tetragonal (P42/nmc) HfO₂ with Zr on 50% of the cation sites, the dopants occupying adjacent cation planes in turn, normal to the c axis of the polar phase, stress-free, Hf16Zr16O64 cell by DFT (LDA) (remark: the same calculation in r2SCAN+rVV10 missed its lab check; functionals disagree widely) -> mean static permittivity (at fixed strain) 46.6, lowest principal static permittivity (at fixed strain) 19.1, middle principal static permittivity (at fixed strain) 59.3, highest principal static permittivity (at fixed strain) 61.2